First-principles data

At the MACE-MPA-0 (machine-learned potential) level, InAlSb2 in R3m shows a lowest optical-branch frequency at the BZ center (negative for an imaginary mode) of 40.50 cm-1. According to revPBE+D3(BJ), rock-salt LaAs in Fm-3m (+1% uniaxial strain along [111], other dimensions held) has a lowest optical-branch frequency at the BZ center (negative for an imaginary mode) of 139.3 cm-1.